| compound | symmetry | case | functional | remark | result | observed |
|---|---|---|---|---|---|---|
| L12 MnPt3 | Pm-3m | - | PBEsol | - | density of states within about 0.2 eV of the Fermi level 0.808 states/eV per atom; mean Fermi velocity 4.092 10⁵ m/s; spin polarisation near the Fermi level 28.72 %; largest spin moment on one atom 3.686 μB; Drude plasma energy (mean over directions) 6.154 eV; resistivity times mean free path, ρλ (mean over directions) 7.494 10⁻¹⁶ Ω m² | ordered moment 3.6 μB (Cu3Au type, for Mn, 77 K, neutron diffraction and magnetization) |
| AgNi2Sn | Fm-3m | - | PBEsol | - | formation energy -0.1 eV/atom | - |
| wurtzite cadmium selenide | #186 | (0001) biaxial strain, ε = -1.2% | PBE | - | calculated smallest direct gap 0.523 eV | unstrained CdSe (α, P63mc): band gap 1.74 eV (298 K) |
| CdSnO3 | C2/m | - | SCAN | doubtful: it includes the strain energy of another functional's geometry | formation energy -1.6 eV/atom | - |
| Cd3ZnS4 | Cm | - | GLLB-SC | - | calculated smallest direct gap 2.598 eV | - |
| Rb₄ZrSe₄ | #215 | ε_biax = +2% in the (110) plane, all other strains zero | PBEsol | - | mean distance to the nearest neighbour 2.958 Å; shortest distance from Zr to its first shell of neighbours 2.533 Å; longest distance from Zr to its first shell of neighbours 2.534 Å | - |
| TiTaNb₂Co₄ | #38 | +1.6% [001] uniaxial strain | PBEsol | - | longest distance from Ti to its first shell of neighbours 2.866 Å; mean transverse strain -0.598 % | - |
| PdNi | #164 | (0001) biaxial strain, ε = -1% | PBE | - | calculated band gap 0.0 eV | - |